{"formula": "MgGeN2(210) slab", "sg": "P-4m2", "xc": "r2SCAN+rVV10", "surface energy per unit area [J/m^2]": 2.36}
{"formula": "Pt4SeS3", "sg": "P-4m2", "case": "(103) surface", "xc": "r2SCAN", "remark": "may be polar", "surface energy per unit area [J/m^2]": 0.99}
{"formula": "B2NOF7(210) slab", "sg": "P1", "xc": "r2SCAN+rVV10", "surface energy per unit area [J/m^2]": 0.21}
{"formula": "CsMg2BiSe(010) slab", "sg": "Cmcm", "xc": "r2SCAN+rVV10", "remark": "may be polar", "surface energy per unit area [J/m^2]": 0.70}
{"formula": "B9C2N9", "sg": "R3m", "case": "(0001) surface", "xc": "PBEsol", "surface energy per unit area [J/m^2]": 3.45}
{"formula": "Zr4BeB7", "sg": "P6/mmm", "case": "(10-11) surface", "xc": "r2SCAN", "surface energy per unit area [J/m^2]": 2.87}
{"formula": "chalcopyrite LiInTe2(102) slab", "xc": "r2SCAN", "surface energy per unit area [J/m^2]": 0.36}
{"formula": "RbLi3Lu2O5", "sg": "Cmcm", "case": "(131) surface", "xc": "r2SCAN", "surface energy per unit area [J/m^2]": 0.91}
{"formula": "ScRh2In", "sg": "I4/mmm", "case": "(116) surface", "xc": "r2SCAN", "surface energy per unit area [J/m^2]": 1.72}
{"formula": "KGaAl2SnP4", "sg": "P63mc", "case": "(11-20) surface", "xc": "r2SCAN+rVV10", "surface energy per unit area [J/m^2]": 1.03}
{"formula": "PdAuAl2(331) slab", "sg": "Fm-3m", "xc": "r2SCAN", "surface energy per unit area [J/m^2]": 1.03}
{"formula": "ScTa3O6(21-31) slab", "sg": "R-3", "xc": "r2SCAN", "surface energy per unit area [J/m^2]": 1.09}
{"formula": "NiV2O6(110) slab", "sg": "C2/c", "xc": "r2SCAN+U", "surface energy per unit area [J/m^2]": 0.40}
{"formula": "TiNb6V4O14(10-1) slab", "sg": "C2/c", "xc": "r2SCAN+U", "surface energy per unit area [J/m^2]": 1.79}
{"formula": "HfZrIr2Sb2(201) slab", "sg": "P-4m2", "xc": "r2SCAN", "remark": "may be polar", "surface energy per unit area [J/m^2]": 1.91}
{"formula": "Hf2Te(001) slab", "sg": "C2/m", "xc": "r2SCAN", "surface energy per unit area [J/m^2]": 0.61}
{"formula": "Rh2B(100) slab", "sg": "P42/mnm", "xc": "r2SCAN", "remark": "perhaps lowered by a distortion", "surface energy per unit area [J/m^2]": 1.84}
{"formula": "Cs2TlIBr2(01-13) slab", "sg": "P-3m1", "xc": "r2SCAN", "surface energy per unit area [J/m^2]": 0.11}
{"formula": "ilmenite FeTiO3(10-14) slab", "sg": "R-3", "xc": "r2SCAN", "surface energy per unit area [J/m^2]": 0.91}
{"formula": "CaZnTaN3(110) slab", "sg": "Cc", "xc": "r2SCAN", "remark": "may be polar", "surface energy per unit area [J/m^2]": 1.66}
{"formula": "CuPd2O3", "sg": "Cccm", "case": "(111) surface", "xc": "r2SCAN+rVV10", "surface energy per unit area [J/m^2]": 1.62}
{"formula": "MoTc2Si", "sg": "P4/mmm", "case": "(111) surface", "xc": "PBEsol", "surface energy per unit area [J/m^2]": 2.44}
{"formula": "Ba3SrSc2Ta2O12(001) slab", "sg": "P21/m", "xc": "r2SCAN", "surface energy per unit area [J/m^2]": 1.19}
{"formula": "GaAlSi2Se2(10-15) slab", "sg": "P-3m1", "xc": "r2SCAN+D4", "surface energy per unit area [J/m^2]": 0.96}